## oxygen-vacancy–fluorine complex near the interface of an amorphous HfO2 film on amorphous Al2O3, 5.5 Å from interface 1 on the amorphous HfO2 side
DFT (r2SCAN) results
remark: one site in one model; shallow levels aren't counted; includes a wider rearrangement of the stack
stable charge across the gap of amorphous HfO2: 1 e